{"formula": "cubic PtAl2", "sg": "Fm-3m", "case": "C1 fluorite lattice, fully relaxed shear along [1-10] on the (111) plane", "xc": "DFT-r2SCAN", "remark": "not checked against measurements; in r2SCAN an instability sets in before the peak", "engineering shear strain at the peak stress [%]": 11.4}
{"formula": "IrSi", "sg": "Pnma", "case": "MnP-type structure, axes b < a < c, in shear on (101) along [010], other stresses relaxed", "xc": "RPBE", "remark": "not checked against measurements; in r2SCAN an instability sets in before the peak", "engineering shear strain at the peak stress [%]": 19.6}
{"formula": "Cu3Sn", "sg": "Pmmn", "case": "D0a structure, axes b < c < a, in shear on (001) along [010], other stresses relaxed", "xc": "DFT-PBEsol", "remark": "not checked against measurements", "engineering shear strain at the peak stress [%]": 12.2}
{"formula": "orthorhombic ZrSi2", "sg": "Cmcm", "case": "C49-type, c < a < b, shear on the (100) plane in the [001] direction, all other stresses relaxed", "xc": "DFT-r2SCAN", "remark": "not checked against measurements; in r2SCAN an instability sets in before the peak", "engineering shear strain at the peak stress [%]": 24.5}
{"formula": "RhAl", "sg": "Pm-3m", "case": "in shear on (110) along [001], other stresses relaxed", "xc": "DFT-r2SCAN", "remark": "not checked against measurements; in r2SCAN an instability sets in before the peak", "engineering shear strain at the peak stress [%]": 28}
{"formula": "cubic AlN", "sg": "F-43m", "case": "under (111)[1-10] shear, all other stress components relaxed", "xc": "DFT-r2SCAN", "remark": "not checked against measurements", "engineering shear strain at the peak stress [%]": 30.2}
{"formula": "tetragonal RuO2", "sg": "P42/mnm", "case": "rutile-type lattice, shear plane (110), shear direction [001], with relaxation of all other stresses", "xc": "DFT-r2SCAN", "remark": "not checked against measurements; run without spin, though a magnetic state lies lower at the highest stress; in r2SCAN an instability sets in before the peak; the crystal gives way abruptly", "engineering shear strain at the peak stress [%]": 28.9}
{"formula": "cubic In2O3", "sg": "Ia-3", "case": "C-type structure, [11-1] shear on the (011) plane, all other stress components zero", "xc": "DFT-r2SCAN", "remark": "not checked against measurements; earlier instabilities weren't tested", "engineering shear strain at the peak stress [%]": 24.5}
{"formula": "ScN", "sg": "Fm-3m", "case": "in shear on (110) along [1-10], other stresses relaxed", "xc": "RPBE", "remark": "not checked against measurements; in r2SCAN an instability sets in before the peak", "engineering shear strain at the peak stress [%]": 24.5}
{"formula": "MgF2", "sg": "P42/mnm", "case": "rutile-type structure, in shear on (010) along [001], other stresses relaxed", "xc": "DFT-PBEsol", "remark": "not checked against measurements", "engineering shear strain at the peak stress [%]": 36.8}
{"formula": "HfB2", "sg": "P6/mmm", "case": "AlB2-type structure, in shear on (0001) along [1-100], other stresses relaxed", "xc": "RPBE", "remark": "not checked against measurements; in r2SCAN an instability sets in before the peak", "engineering shear strain at the peak stress [%]": 26.2}